Calculated properties

Calculations on a neutral N vacancy in YLaN2 (#33) (N-rich growth conditions) with DFT-r2SCAN yield a defect formation energy of 3.83 eV. With DFT-r2SCAN, we obtain for the Bi2RhNiY2(113) surface (#115) (treated as non-magnetic) a work function of 3.73 eV. With DFT-r2SCAN, we obtain for the V5S8(10-13) surface (#194) a surface energy γ of 0.88 J/m². Calculations on Bi2PbSr2Si3O12 (#2) with DFT-r2SCAN (remark: without LO-TO splitting) yield a highest phonon wavenumber at q = 0 (without LO–TO splitting) of 994 1/cm. Calculations on Hf2N2Te (#11) with DFT-r2SCAN yield a compression modulus of 108 GPa. Calculations on Ga2Na2SiSe6 (#140) with a learned potential, on slabs that it relaxed and DFT didn't yield a ⟨γ⟩_Wulff (MLIP-relaxed slabs, not DFT-relaxed) of 0.32 J/m², a relative area of the predominant {hkl} family on the equilibrium crystal shape (ECS), from MLIP-optimized slabs without DFT reoptimization of 50 %, a Wulff shape flatness (MLIP-relaxed slabs, no DFT relaxation) of 1, an equilibrium crystal shape (ECS) elongation from MLFF-relaxed slabs without DFT relaxation of 2.9 and a Wulff shape sphericity (MLIP-relaxed slabs, no DFT relaxation) of 0.82. Calculations on GaIr2 (#10) with DFT-r2SCAN yield a total magnetic moment per atom of 0.00 μB per atom. With a search for hops corrected in HSE06 (with a learned potential, which alone relaxed some or all structures), we obtain for 9R-SiC (ion: Cu, by: interstitial, directions: 1) an Em (Cu_i, lowest-barrier path, HSE06) of 1.65 eV. With DFT-HSE06, we obtain for GaGeH3CO3 (P-31c) a calculated VBM–CBM gap of 5.46 eV. With r2SCAN+rVV10, we obtain for GeS (#198) a formation energy of -0.23 eV atom⁻¹. In experiments on GeS (orthorhombic, Pnma), the formation enthalpy is -69 kJ/mol. With r2SCAN+U+rVV10, we obtain for the CoNi2NaO6(001) surface (#10) (treated as non-magnetic) a surface energy γ of 0.26 J/m². Calculations on Sn2PtNiTh2 (#115) with r2SCAN+rVV10 yield a calculated VBM–CBM gap of 0.47 eV. With DFT-r2SCAN, we obtain for CuZn7SnGe7N15 (P1) (no spin) a formation energy of -0.21 eV atom⁻¹. Calculations on HfMgLi2O4 (#115) with DFT-HSE06 yield a calculated Eg^dir of 5.58 eV. With DFT-r2SCAN, we obtain for Lu2BaTe4 (#62) a formation energy of -1.75 eV atom⁻¹. Calculations on AlP (#61) with DFT-HSE06 yield a calculated Eg^dir of 2.98 eV. Experimentally, AlP (zincblende, F-43m) has a smallest direct gap of 3.63 eV (4 K, optical). Calculations on a N atom occupying an O lattice site in WBi2O6 (#41) with r2SCAN, against HSE06's band edges yield a classical carrier capture barrier ΔEb of 0.49 eV and an acceptor PL peak energy of 1.27 eV. With DFT-r2SCAN, we obtain for the (010) surface of La2MgTiO6 (P21/c) an ionization energy of 5.97 eV. Calculations on SnSe2 (#122) with DFT-HSE06 yield a calculated VBM–CBM gap of 2.02 eV. In experiments on SnSe2 (phase not stated), the band gap is 1.0 eV (single crystal, indirect, forbidden transitions, optical absorption). With DFT-HSE06, we obtain for AlGaSb2 (#122) a calculated Eg^dir of 1.58 eV and a calculated band-gap energy (incl. SOC) of 1.19 eV. With r2SCAN+rVV10, we obtain for Hg3As2Se6 (#217) a crystallographic density Dx of 6.15 g/cm³. Calculations on Si4O7 (#145) with DFT-HSE06 yield a formation energy of -2.70 eV atom⁻¹. Calculations on MoIn4Ni8Te8 (#194) with r2SCAN+rVV10 yield a formation energy of -0.22 eV atom⁻¹. With DFT-r2SCAN, we obtain for Mo5TaN9 (#8) a total magnetic moment per atom of 0.00 μB per atom. Calculations on the Sc2C(0001) surface (#164) with DFT-r2SCAN (remark: on (0001), nearest to Sc) yield a H2 dissociation barrier starting from the gas-phase molecule at the r2SCAN level of 0.03 eV and a r2SCAN TS energy for H2 dissociation relative to the gas-phase molecule and clean surface of 0.03 eV. With DFT-r2SCAN, we obtain for the (10-11) surface of RuB2 (R-3m) (slab: large) an energy of adsorption of H2O (r²SCAN meta-GGA) of -0.79 eV, an energy of adsorption of NH3 (r²SCAN meta-GGA) of -1.65 eV and an adsorption energy of H2O relative to that of NH3 at the r²SCAN level of 0.86 eV. With DFT-r2SCAN, we obtain for Ba2CaMoO6 (I4/m) an ε_elec from r2SCAN of 4.44. Calculations on Al2Zn2LiAsS4 (#5) with DFT-r2SCAN yield a total magnetic moment per atom of 0.00 μB per atom. With DFT-r2SCAN, we obtain for GaIn3Pt4 (#11) a crystallographic density Dx of 12.84 g/cm³, a decomposition energy (negative if stable) of 4 meV atom⁻¹, an atomization energy per atom of 4.75 eV atom⁻¹ and a DOS at EF of 0.30 per eV per atom. With DFT-r2SCAN, we obtain for AuAg4Pd4 (#139) a total magnetic moment per atom of 0.00 μB per atom. Calculations on the Sc4Cu3O8(21-31) surface (#166) with DFT-r2SCAN yield a surface energy γ of 1.06 J/m². With G0W0 with spin-orbit coupling, we obtain for Bi2Ca4O9 (#165) a calculated VBM–CBM gap of 3.62 eV.